First-principles data

crystal, symmetry, case, method, remark, result
ZnGaAlS4, I-4, (100) surface, r2SCAN, -, ionization potential 6.53 eV
Na5AgGe2S7, #15, -, r2SCAN, -, computed band gap 2.26 eV
Sr2Al6O11(0 1 1) slab, #58, -, r2SCAN, may be polar, surface energy 1.84 J/m²
Fe4CoAl2, #160, -, r2SCAN, -, largest atomic moment 2.82 μB; magnetisation 1.51 T; size of the spin polarisation at Fermi level 49 %; lead of parallel spins over the best other order 8 meV per magnetic atom
Tl2Cu2SnTe4, Fmm2, -, r2SCAN, -, electronic permittivity by r2SCAN 17.09
Laves phase Ti2Ni3Si(21-30) slab, -, no spin, PBEsol, -, surface energy 2.61 J/m²
Sc7Si2Te2, Imm2, (011) surface, r2SCAN+rVV10, -, surface energy 1.05 J/m²
MoHg8As7P8, #1, -, r2SCAN+rVV10, -, energy of formation 0.12 eV per atom
Tl2CdSnTe4, #121, -, an optimally tuned hybrid (PBE-based), -, tuned share of exact exchange at short range 25.2 %; spread of the Wannier function that it's tuned on 5.07 Å²
Zn4TeSe3, #160, Al interstitial, r2SCAN+rVV10, with the framework broken, binding energy of one added Al atom -3.78 eV
La2NiGa10, #139, -, r2SCAN+rVV10, -, energy of formation -0.56 eV per atom
delafossite AgScO2, -, -, "HSE06 with spin-orbit coupling where it matters, over all directions", -, mean electron mass 0.63 electron masses
LiPt6Zn2, P42/mnm, -, r2SCAN, -, energy of formation -0.45 eV per atom
hexagonal La2O2S, #164, -, "derived from HSE06, and from the study of self-trapping (r2SCAN, with the carrier's self-interaction removed), with any spin-orbit correction", -, "computed band gap, with any spin-orbit shift, less the depth of the self-trapped hole's level 3.37 eV"
Sc5Sb4Se(1 0 3) slab, #71, -, r2SCAN, -, surface energy 0.70 J/m²
Hf2N(1 1 1) slab, #136, -, r2SCAN, -, adsorption energy of H by r2SCAN -1.36 eV; adsorption energy of N by r2SCAN -4.04 eV; adsorption energy of H less that of N by r2SCAN 2.686 eV
Zn3BeO4, #121, -, HSE06+D3, -, energy of formation -1.83 eV per atom
TaNbV2Ni2(0 1 0) slab, #38, no spin, r2SCAN, -, surface energy 2.83 J/m²
LaAg4In3(SeO4)8(2 0 -1) slab, #12, -, r2SCAN, may be polar, surface energy 0.79 J/m²
Mg2CoTa2O8, #15, -, r2SCAN+U, the magnetic order is undecided, largest atomic moment 2.62 μB; magnetisation 0.24 T; lead of parallel spins over the best other order 0.0 meV per magnetic atom
YTe, #194, -, r2SCAN+rVV10, -, elongation of the equilibrium shape 1.14; flatness of the equilibrium shape 1; share of the equilibrium shape on its main form of face 51 %; mean surface energy of the equilibrium shape 0.85 J/m²; formation energy of a 5 nm particle -1.359 eV per atom; sphericity of the equilibrium shape 0.94
CdAs2, P21/c, -, r2SCAN+rVV10, -, volume 27.0 Å³ per atom
Lu2Ni2Hg, Cmmm, -, r2SCAN, -, energy of formation -0.49 eV per atom
Zr4NiIr, #97, -, r2SCAN, -, density 8.86 g/cm³; energy above competing phases 18 meV/atom; cohesive energy 6.27 eV/atom; states at Fermi level 1.20 per eV per atom